Compound & Symmetry & Theory & Result \\
\hline
PdCrF6 & R-3 & r2SCAN+U & hydrostatic pressure coefficient of the energy gap -1.4 meV/GPa; calculated ∂E_g/∂(ln V) 0.07 eV; calculated hydrostatic deformation potential of the lowest direct gap (dE/d ln V) -0.08 eV; log-log slope of magnetic moment versus volume 0.02; K 48.0 GPa \\
Y2Au2Zn3 & C2/m & r2SCAN & volume-specific absorption cross-section σ_abs/V of a small sphere in H₂O (400–700 nm) 24 μm²/μm³; volume-specific absorption cross-section σ_abs/V of a small sphere in H₂O (700–1350 nm) 4.3 μm²/μm³ \\